Computed values

Q: What does DFT (r2SCAN) give for neutral La_Sr in LaSrAsS (space group R3m) (vs. pure elements, 28 atoms/cell)?
A: The formation energy is -0.35 eV.

Q: What does r2SCAN+rVV10 give for a neutral B interstitial in NbCr2Se6 (space group C2/m) (27-atom cell, from the pure elements)?
A: The formation energy is 0.92 eV.

Q: What does DFT (PBEsol) give for neutral Sb_Ga (site 2 of 3) in Ga3In2AsSb4 (space group Cm) (vs. pure elements, 30 atoms/cell)?
A: The formation energy is 1.61 eV.

Q: What does DFT (r2SCAN) give for neutral He_i in TiZr4HfSc2 (space group P4/mmm) (vs. pure elements, 32 atoms/cell)?
A: The formation energy is 1.93 eV.

Task: estimate the PET-OMat-S (machine-learned potential) result for a neutral Pd vacancy in HfFePdAl (space group I-4m2) (32-atom cell, from the pure elements).
Answer: formation energy 1.63 eV

Q: What does DFT (r2SCAN) give for a neutral Ge vacancy in Ti4Si3Ge (space group P2/m) (32-atom cell, from the pure elements)?
A: The formation energy is 1.95 eV.

Q: What does DFT (PBEsol) give for neutral C_i in ZnPtSc (space group P31m) (vs. pure elements, 27 atoms/cell)?
A: The formation energy is 1.56 eV.

Q: What does r2SCAN+D3(BJ) give for neutral Va_Se in a sheet of Hf5S8Se2 (vs. pure elements, 30 atoms/cell) (remark: doubtful: it includes the strain energy of another functional's geometry)?
A: The formation energy is 3.95 eV.